Computed values

a single Cu adatom on Si(100)-(2×1), with one H on each dimer atom by DFT-PBEsol (remark: the same calculation in r2SCAN+rVV10 missed its lab check on barriers; the adatom is metastable, as it's lower once it enters or rearranges the surface; it may sink or react before it hops; it has partly or wholly broken a bond of the surface) => activation energy for adatom hopping in the second easiest direction 0.499 eV